According to vdW-DF2, Mo(NMe2)4 adsorbed on bare TiN(100) (0.86 intact molecules per nm²) has a shortest bond from adsorbate Mo to surface Ti of 2.73 Å.